Simulation summary

## gas-phase dissociative ionization e⁻ + MoCpH(CO) → MoH(CO) + Cp⁺ + 2 e⁻
ωB97M-V//ωB97X-D3(BJ) results
remark: not checked against measurements
thermochemical threshold energy at 0 K: 12.28 eV

## gas-phase dissociative electron attachment e⁻ + Cu(hfac)(vtms) → Cu(vtms)⁻ (as loosely held pieces) + hfac, hfac: hexafluoroacetylacetonato, vtms: vinyltrimethylsilane
ωB97M-V//ωB97X-D3(BJ) results
remark: not checked against measurements
thermochemical threshold energy at 0 K: 4.18 eV

## gas-phase dissociative ionization e⁻ + GaMe(NEt2) → GaMe + NEt2⁺ (rearranged) + 2 e⁻
r2SCAN-D4//ωB97X-D3(BJ) results
remark: not checked against measurements
thermochemical threshold energy at 0 K: 6.80 eV

## gas-phase dissociative electron attachment e⁻ + GaCl3(py) → GaCl2(py)⁻ (as loosely held pieces) + Cl, py: pyridine
B2GP-PLYP-D3(BJ)//ωB97X-D3(BJ) results
remark: not checked against measurements
thermochemical threshold energy at 0 K: 2.21 eV

## reaction BClI₂(g) + e⁻ → BClI(g) + I⁻(g)
PBE0-D3(BJ)//ωB97X-D3(BJ) results
remark: not checked against measurements
thermochemical threshold energy at 0 K: 0.40 eV

## gas-phase ion-pair formation e⁻ + ZrCl(OMe) → Zr(OMe)⁺ + Cl⁻ + e⁻
CCSD(T)//ωB97X-D3(BJ) results
remark: not checked against measurements; a ground state's spin is unsure
thermochemical threshold energy at 0 K: 7.59 eV

## gas-phase EI fragmentation pathway Pt(CO)₂(NH₃) + e⁻ → [Pt(CO)(NH₃)]⁺ + CO + 2e⁻
ωB97M-V//ωB97X-D3(BJ) results
remark: not checked against measurements
thermochemical threshold energy at 0 K: 8.16 eV

## the gas-phase dissociative electron attachment e⁻ + Au(CNMe) → Au⁻ + CNMe, CNMe: methyl isocyanide
PBE0-D3(BJ)//ωB97X-D3(BJ) results
remark: not checked against measurements
thermochemical threshold energy at 0 K: -1.00 eV